Computed values

At the LDA level, Sr2Pb4O4BrCl3 [P1] shows an energy of mixing from SrPb2O2Cl2 and SrPb2O2Br2 in the C2/m structure of 1.110 meV/atom.